Calculated properties

chromium molybdenum chloride CrMoCl6 in Cm by DFT (r2SCAN) → ΔHf -1.37 eV/atom
perovskite calcium hafnium oxide by r2SCANh → ΔHf -3.67 eV/atom [measured: formation enthalpy -425.1 kcal/mol, or -3.687 eV/atom (298 K)]
half-Heusler ScNiBi by r2SCAN+rVV10 → ΔHf -0.71 eV/atom
protactinium platinum germanide PaPtGe in P63mc by DFT (r2SCAN) → ΔHf -0.93 eV/atom
Cl4 N3 P1 S2 in P1 by r2SCAN+D4 → ΔHf -0.15 eV/atom
Cs13Au4Bi3 intermetallic in R3 by DFT-PBE → ΔHf -0.33 eV/atom
BaHgPb intermetallic in P-3m1 by DFT (r2SCAN) → ΔHf -0.61 eV/atom
LaNiBe12 intermetallic in Fm-3c by r2SCAN+rVV10 → ΔHf -0.16 eV/atom
HfOS (hafnium oxysulfide) in P63mc by r2SCAN+rVV10 → ΔHf -2.63 eV/atom
Sb2O3 in Fd-3m by r2SCAN+D4 → ΔHf -1.43 eV/atom [measured: formation enthalpy -708.8 kJ/mol (cubic, 298 K)]
LiHB2O4 in P1 by r2SCAN0 → ΔHf -2.31 eV/atom
Ba2BiScO6 in Fm-3m by DFT (r2SCAN) → ΔHf -2.68 eV/atom